orthorhombic Ba<sub>3</sub>SSe<sub>2</sub> (Immm) was studied in DFT-PBEsol, where its frequency of the lowest Γ-point optical mode (negative values denote imaginary frequencies) equals 69.30 cm-1, its ε<sub>∞</sub> (isotropic average) equals 5.341 and its n<sub>avg</sub> (long-wavelength limit, mean over directions) equals 2.311.
rhombohedral BaBi<sub>2</sub>Al<sub>2</sub>O<sub>7</sub> (R32) (-1.5% biaxial strain in the (0001) plane) was studied in MACE-MPA-0 (machine-learned potential), where its strain energy equals 3.256 meV atom⁻¹ and its average of the two in-plane principal stresses (tension taken as positive) equals -1.873 GPa.